DFT results

r2SCAN meta-GGA gives the double perovskite Ba₂CaTeO₆(110) surface (5.9 Å film) an electron affinity χ of 2.44 eV.
HSE06 hybrid DFT gives substitutional F on the N site in HfZrN (P3m1) (1 in 9) (remark: doubtful: it includes the strain energy of another functional's geometry) an energy of substitution of 0.22 eV.
In the lab, FeAsSe (P21/c) shows a band gap of 0.6 eV (arsenopyrite type, ceramic, thermal gap, from data at 600-900 K, resistivity versus temperature). HISS predicts that arsenopyrite-type FeAsSe has a computed direct band gap of 1.413 eV.
HSE06 hybrid DFT gives Ba₃Ru₂O₇ (I4/mmm) a formation enthalpy of -1.99 eV atom⁻¹.
mBEEF gives the PtAuAg₂(110) surface (Pmm2) (9.2 Å film) (remark: doubtful) an average DOS within approximately ±0.2 eV of the Fermi level of 0.358 states/eV per atom.
DFT (PBEsol) predicts that the neutral W vacancy in NbWSiC₃ (P3m1) (24-atom cell) (remark: doubtful: the average over energy may be far from the value at the Fermi level itself, and can even change the other way) has an average DOS within approximately ±0.4 eV of the Fermi level of 0.438 states/eV per atom.
MVS gives the Y₅Bi₄S(001) surface (I4/m) (9.2 Å film) an E_vac − EF of 3.43 eV.
DFT-LDA predicts that the Al₂BAs₃(100) surface (I-4m2) (7.5 Å film) (remark: doubtful: it includes the strain energy of another functional's geometry) has a γ_surf of 0.87 J m-2.
DFT (PBEsol) gives HfRu₃C (Pm-3m) an average DOS within approximately ±0.4 eV of the Fermi level of 0.320 states/eV per atom.
DFT (PBEsol) gives substitutional Hf on the Ca site in Ca₂YAu₂AgIn₃ (Cm) (1 in 6) an energy of substitution of 0.75 eV.
OFR2 gives BaRh₄SO₇ (Cm) (close pair) (remark: doubtful: it includes the strain energy of another functional's geometry) a pair association energy (negative favors association) of 0.044 eV.
DFT (PBEsol) predicts that the UPtGe(100) surface (Imm2) (8.7 Å film) has a γ_surf of 1.69 J m-2.
r²SCAN+rVV10 gives a neutral B interstitial in Ru2Co3Ni (Pm) (36-atom cell, from the pure elements) (remark: doubtful: it includes the strain energy of another functional's geometry) a defect formation energy of 0.55 eV.
PET-MAD-S 1.6 (machine-learned potential) gives the Pt₂GeSi₂(010) surface (P2₁/m) (5.4 Å film) a γ_surf of 1.32 J m-2.
r²SCAN+SOC gives the Mg₃PtAu₂(101) surface (P4/mmm) (12.1 Å film) (remark: doubtful: it includes the strain energy of another functional's geometry) a γ_surf of 1.30 J m-2.
HSE06 hybrid DFT predicts that the ScTe₄(100) surface (P4/mcc) (12.6 Å film) has a computed direct band gap of 1.035 eV.